Calculated properties

1. 6.25 cat.% Y-doped monoclinic (P21/c) HfO₂ with charge-compensating vacancies on 1.56% of the oxygen sites and the dopants filling consecutive cation planes perpendicular to the c axis of the polar phase, Hf₃₀Y₂O₆₃ cell at its equilibrium lattice parameters: HSE06 on r2SCAN+rVV10 geometries (remark: not checked against measurements) calculated band gap (counting any defect levels) 5.18 eV